First-principles data

compound  symmetry  case  method  remark  result
Ge2Te  P2_1/m, monoclinic  -  r2SCAN+rVV10  -  electronic density of states near the Fermi level (within about 0.4 eV) 0.140 states/eV per atom; Hill-averaged shear modulus G_H 21.47 GPa; isotropic Young's modulus in the Voigt–Reuss–Hill (VRH) scheme 53.89 GPa; ν_VRH 0.255
gray antimony (Sb)  -  substitutional Y impurity (Y_Sb), doped with 6.25% yttrium  DFT (r2SCAN)  doubtful  lattice parameter c 11.40 Å